First-principles data

## regular Hf-O bond near the interface of an orthorhombic Hf₀.₅Zr₀.₅O₂(100) film on amorphous Al₂O₃, 0.0 Å into the amorphous Al2O3 from interface 1, total charge 0, reaction: among the atoms of Hf-O + H2O, a step that breaks Al-O, Al-O, Al-O and O-H and forms Zr-O, Hf-O, Al-O, Al-O, Al-O and O-H
RPBE results
remark: one path at one site in one model; a more direct path may be much lower; not checked against measurements
relative energy of the transition state (zero: separated neutral site and H₂O gas molecule): 1.87 eV

## regular Hf-O bond near the interface of an orthorhombic HfO₂(100) film on amorphous SiO₂, 0.6 Å into the orthorhombic HfO2 from interface 1, total charge 0, reaction: Hf-O + H2O → Hf-OH + H-O
RPBE results
remark: one path at one site in one model; a route with other bond changes is lower; not checked against measurements
relative energy of the transition state (zero: separated neutral site and H₂O gas molecule): 1.14 eV

## O vacancy near the interface of SiO₂ on Si₀.₇₅Ge₀.₂₅(001) strained to Si, 0.9 Å into the Si0.75Ge0.25 from interface 1, total charge 0, reaction: Si-Si + H2O → Si-OH + H-Si
r2SCAN+rVV10 results
remark: one path at one site in one model; the bonds that change differ from those named; not checked against measurements
relative energy of the transition state (zero: separated neutral site and H₂O gas molecule): 0.04 eV
EFS − E(site⁰) − E(H₂O, gas): -1.44 eV

## a regular Zn-O bond near the interface of amorphous HfO2 on amorphous InGaZn4O7, 1.9 Å into the amorphous InGaZn4O7 from interface 2, total charge 0, reaction: Zn-O + H2O → Zn-OH + H-O
HSE06 results
remark: one path at one site in one model; the top is that of the reactants' approach, before the bond breaks; not checked against measurements
relative energy of the transition state (zero: separated neutral site and H₂O gas molecule): 0.57 eV